Simulation summary

According to rev-vdW-DF2, NH2NH on the Ru(0001) surface at a cod precoverage of 1.3 molecules nm⁻² (1.59 nm² cell, cod: 1,5-cyclooctadiene) has a nearest surface Ru distance from adsorbate N of 2.12 Å, a N-H bond length of the adsorbed species of 1.03 Å and a length of the N–N bond in the adsorbed state of 1.45 Å.